DFT results

| Crystal | Symmetry | Case | Theory | Remark | Result |
|---|---|---|---|---|---|
| Lu2RuIr | Fm-3m, No. 225 | - | DFT (r2SCAN) | doubtful: differences from other cells or methods may come from unequal k-meshes, smearings or other settings | shear modulus (Hill average) 71.81 GPa; Young's modulus (Hill average) 185.7 GPa; elastic constant C11 256.4 GPa; elastic constant C12 96.11 GPa; elastic constant C44 66.74 GPa |
| Mn6C | P-31m, No. 162 | - | hybrid DFT (HSE06) | - | shear modulus (Hill average) 181.9 GPa; Young's modulus (Hill average) 463.1 GPa; elastic constant C11 573.1 GPa; elastic constant C12 216.9 GPa; elastic constant C13 223.6 GPa; elastic constant C33 588.7 GPa |
| In3Al3As4Bi2 | Cm, No. 8 | - | PET-OMAD-S (machine-learned potential) | - | shear modulus (Hill average) 21.96 GPa; Young's modulus (Hill average) 57.46 GPa; Poisson's ratio (Hill average) 0.308; longitudinal speed of sound in a polycrystal 3.763 km/s; transverse speed of sound in a polycrystal 1.981 km/s; elastic Debye temperature 216.5 K |
| BaPbHgO2Cl2 | Cm, No. 8 | - | DFT-PBEsol | - | shear modulus (Hill average) 13.95 GPa; Young's modulus (Hill average) 37.24 GPa; Poisson's ratio (Hill average) 0.335; longitudinal speed of sound in a polycrystal 2.884 km/s; transverse speed of sound in a polycrystal 1.437 km/s |
| Cs2NiIClBr2 | Pm | - | PET-OMat-S (machine-learned potential) | - | shear modulus (Hill average) 4.73 GPa; Young's modulus (Hill average) 11.87 GPa; Poisson's ratio (Hill average) 0.255; longitudinal speed of sound in a polycrystal 2.027 km/s; transverse speed of sound in a polycrystal 1.163 km/s; elastic Debye temperature 109.0 K |
| LiSiNO | Pmmn, No. 59 | - | MACE-MPA-0 (machine-learned potential) | - | shear modulus (Hill average) 120.3 GPa; Young's modulus (Hill average) 286.1 GPa; Poisson's ratio (Hill average) 0.189; longitudinal speed of sound in a polycrystal 9.621 km/s; transverse speed of sound in a polycrystal 5.958 km/s; elastic Debye temperature 979.5 K |
| Ti5Ta4Cu | P4/mmm, No. 123 | - | MACE-MPA-0 (machine-learned potential) | - | shear modulus (Hill average) 15.40 GPa; Young's modulus (Hill average) 44.38 GPa; elastic constant C11 141.0 GPa; elastic constant C12 138.9 GPa; elastic constant C13 118.0 GPa; elastic constant C33 126.3 GPa |
| Co2Pt3 | C2/m | - | MACE-MPA-0 (machine-learned potential) | - | shear modulus (Hill average) 96.55 GPa; Young's modulus (Hill average) 256.1 GPa; Poisson's ratio (Hill average) 0.326; longitudinal speed of sound in a polycrystal 4.744 km/s; transverse speed of sound in a polycrystal 2.409 km/s; elastic Debye temperature 333.2 K |
| IrNi6Cu | P4/mmm | - | SevenNet-0 (machine-learned potential) | - | shear modulus (Hill average) 70.86 GPa; Young's modulus (Hill average) 192.9 GPa; elastic constant C11 290.4 GPa; elastic constant C12 200.7 GPa; elastic constant C13 207.5 GPa; elastic constant C33 269.7 GPa |
| PuAl2 | Fd-3m, No. 227 | - | MACE-MPA-0 (machine-learned potential) | not the ground state | shear modulus (Hill average) 46.56 GPa; Young's modulus (Hill average) 117.5 GPa; elastic constant C11 161.5 GPa; elastic constant C12 42.53 GPa; elastic constant C44 39.49 GPa; Poisson's ratio (Hill average) 0.262 |
| Ta3W2Mo3 | Pmmm, No. 47 | - | EAM (force field) | - | shear modulus (Hill average) 105.7 GPa; Young's modulus (Hill average) 277.3 GPa; Poisson's ratio (Hill average) 0.311; longitudinal speed of sound in a polycrystal 5.055 km/s; transverse speed of sound in a polycrystal 2.645 km/s; elastic Debye temperature 346.3 K |
| BeCuGaSe3 | Cc, No. 9 | - | PET-OMat-S+D3(BJ) (machine-learned potential) | - | shear modulus (Hill average) 34.00 GPa; Young's modulus (Hill average) 88.11 GPa; highest zone-centre vibration of the computed cell 519.6 cm⁻¹; energy relative to the Cm order with 71% unlike pairs -0.741 meV/atom; Poisson's ratio (Hill average) 0.296; longitudinal speed of sound in a polycrystal 4.712 km/s |
| YInOSe2 | P4/nmm, No. 129 | - | DFT (r2SCAN) | - | shear modulus (Hill average) 35.33 GPa; Young's modulus (Hill average) 92.04 GPa; elastic constant C11 138.8 GPa; elastic constant C12 49.56 GPa; elastic constant C13 49.98 GPa |
| Mg3Be4S3Te4 | R3m, No. 160 | - | PET-OMat-S (machine-learned potential) | - | shear modulus (Hill average) 16.64 GPa; Young's modulus (Hill average) 44.98 GPa; elastic constant C11 73.68 GPa; elastic constant C12 39.40 GPa; elastic constant C13 28.45 GPa; elastic constant C33 120.2 GPa |
| PtAg3 | P63/mmc | started as P63/mmc | PET-OMAD-S (machine-learned potential) | - | shear modulus (Hill average) 23.50 GPa; Young's modulus (Hill average) 66.37 GPa; energy relative to the I4/mmm structure 166.2 meV/atom; Poisson's ratio (Hill average) 0.412; longitudinal speed of sound in a polycrystal 3.598 km/s; transverse speed of sound in a polycrystal 1.392 km/s |
| In2BiAs | P-4m2 | - | SevenNet-0+D3(BJ) (machine-learned potential) | - | shear modulus (Hill average) 8.99 GPa; Young's modulus (Hill average) 25.17 GPa; elastic constant C11 53.64 GPa; elastic constant C12 32.38 GPa; elastic constant C13 37.15 GPa; elastic constant C33 55.84 GPa |
| MoCo7 | P-6m2, No. 187 | - | PET-OMat-S (machine-learned potential) | - | shear modulus (Hill average) 102.3 GPa; Young's modulus (Hill average) 257.5 GPa; elastic constant C11 325.6 GPa; elastic constant C12 127.2 GPa; elastic constant C13 85.10 GPa; elastic constant C33 355.0 GPa |
| Cs3RbOI2 | Immm, No. 71 | - | DFT-PBEsol | - | shear modulus (Hill average) 4.52 GPa; Young's modulus (Hill average) 12.00 GPa; Poisson's ratio (Hill average) 0.326; longitudinal speed of sound in a polycrystal 2.070 km/s; transverse speed of sound in a polycrystal 1.052 km/s |
| RbNa2TcO4 | I-4, No. 82 | - | PET-OMat-S (machine-learned potential) | - | shear modulus (Hill average) 16.88 GPa; Young's modulus (Hill average) 44.09 GPa; elastic constant C11 75.59 GPa; elastic constant C12 23.17 GPa; elastic constant C13 28.47 GPa; elastic constant C33 41.68 GPa |
| NbAl3 | Pm-3m, No. 221 | - | MACE-MPA-0 (machine-learned potential) | - | shear modulus (Hill average) 33.94 GPa; Young's modulus (Hill average) 92.60 GPa; elastic constant C11 134.4 GPa; elastic constant C12 103.1 GPa; elastic constant C44 56.62 GPa; Poisson's ratio (Hill average) 0.364 |
| CaMgMo2N6 | P1, No. 1 | - | PET-OMAD-S (machine-learned potential) | - | shear modulus (Hill average) 45.27 GPa; Young's modulus (Hill average) 116.4 GPa; Poisson's ratio (Hill average) 0.286; longitudinal speed of sound in a polycrystal 6.079 km/s; transverse speed of sound in a polycrystal 3.329 km/s; elastic Debye temperature 460.3 K |
| C4H5N3Se5 | P-1, No. 2 | - | r²SCAN+D3(BJ) | - | shear modulus (Hill average) 4.03 GPa; Young's modulus (Hill average) 10.28 GPa; Poisson's ratio (Hill average) 0.276 |
| CaH2S2 | P-3m1 | on the lattice of SrH2S2 | vdW-DF | - | shear modulus (Hill average) 8.28 GPa; Young's modulus (Hill average) 20.37 GPa; elastic constant C11 31.08 GPa; elastic constant C12 12.66 GPa; elastic constant C13 5.10 GPa |
| Cs2KCrF6 | Fm-3m | - | DFT (r2SCAN) | - | shear modulus (Hill average) 20.52 GPa; Young's modulus (Hill average) 52.75 GPa; elastic constant C11 79.61 GPa; elastic constant C12 21.56 GPa; elastic constant C44 16.23 GPa; largest spin moment on one atom 2.554 μB |